DFT results

DFT-HSE06 predicts that Nb on Hf's site next to interstitial H in monoclinic HfO2 in P21/c (charge +1, spin 1/2, about C1 symmetry, nucleus: O with 1 Nb at 2.15 Å and 3 Hf at 2.16 to 2.24 Å, 2.15 Å from the atom with the most spin) has a ¹⁷O isotropic hyperfine coupling constant of -0.75 MHz, an anisotropic ¹⁷O hyperfine coupling constant b (A∥ = a + 2b) of -3.03 MHz, a CQ(¹⁷O) of 0.95 MHz, a quadrupole asymmetry parameter of 0.43, an atomic spin population (Voronoi partitioning) of 0.021 electrons and a p-orbital spin population in the atom's PAW sphere of 0.004 electrons.

DFT-HSE06 gives a substitutional Ga impurity at the Si site paired with a substitutional Sn impurity at the Si site in alpha-quartz O2Si in No. 154 (charge 0, spin 1/2, about C1 symmetry, nucleus: O with 1 Si at 1.59 Å and 1 Ga at 1.75 Å, 2.78 Å from the atom with the most spin) a ¹⁷O isotropic hyperfine coupling constant of -0.40 MHz, an anisotropic ¹⁷O hyperfine coupling constant b (A∥ = a + 2b) of -4.38 MHz, a CQ(¹⁷O) of -5.37 MHz, a quadrupole asymmetry parameter of 0.40, an atomic spin population (Voronoi partitioning) of 0.022 electrons and a p-orbital spin population in the atom's PAW sphere of 0.020 electrons.